NaBi2TaO6 in No. 146, neutral V_Ta, 40-atom cell; r²SCAN; total magnetization of the cell 1 μ_B; largest local spin magnetic moment μ_spin 0.056 μ_B
PdAuAg6 in P-6m2, neutral Au-on-Ag antisite (site 1 of 2), 24-atom cell; HISS; DOS within ~0.4 eV of EF 0.225 states/eV per atom
SrMgRh2Ge2 in No. 99, Sn_Ge (site 1 of 2), 1 in 8; HSEsol; DOS within ~0.4 eV of EF 0.309 states/eV per atom
BiPO4 (1 0 0) surface in No. 63, 3.5 Å film; r²SCAN; conduction band minimum below the vacuum level 3.89 eV
Ni2SnTe2 in P63/mmc, sheet, 3 layers; LDA; work function φ 5.07 eV
D024 TiPd3 in P63/mmc, Mg substituting for Ti (site 2 of 2), 1 in 12; r²SCAN; DOS within ~0.4 eV of EF 0.243 states/eV per atom
CrMn2Al in P4/mmm, (110) surface, 6.0 Å film; PBEsol (remark: doubtful); DOS within ~0.2 eV of EF 0.857 states/eV per atom; near-EF spin polarization -51.93 %; largest local spin magnetic moment μ_spin 2.236 μ_B
W2IrCo in No. 123, Cu_Co, 1 in 8; BEEF-vdW; DOS within ~0.4 eV of EF 0.590 states/eV per atom
SrLa4Se5 (1 1 0) surface in No. 139, 12.1 Å film; HSE06; work function φ 2.29 eV
ordered In0.5Ga0.5P in No. 160; PBEsol; calculated largest eigenvalue gap in the neighborhood of the Fermi level 0.668 eV; calculated gap between the highest occupied and lowest unoccupied levels 0.668 eV; vs expt.: In0.5Ga0.5P (phase not stated): band gap 1.8 eV
Cu2ZnSnO4 in No. 12, neutral V_Zn, 32-atom cell; r²SCAN; average outward relaxation of the first-neighbor shell around the defect 0.180 angstrom; maximum host-atom displacement Δr_max 0.210 angstrom
BaO, film, in (10-10) orientation,, about 8 Å thick; HISS+SOC; calculated minimum vertical band gap 3.209 eV
Ti3Nb3C2 in No. 25; PBEsol; volume 14.3 Å³/atom
Ra2TeH2, film, in (101) orientation,, about 8 Å thick (on the ordered crystal's own axes), with F for the outermost H; PBEsol; vertical height h between the lowest and highest atoms 6.779 angstrom; distance from a substituted site to the nearest host atom in the film 2.608 angstrom
Ba3AgSb2O9 in No. 164, neutral H_i, 45-atom cell, from the pure elements; HSE06 (remark: doubtful: it includes the strain energy of another functional's geometry); formation enthalpy -1.77 eV
Sr2AlO4 (0 0 1) surface in No. 139, 12.4 Å film; r²SCAN; work function φ 4.23 eV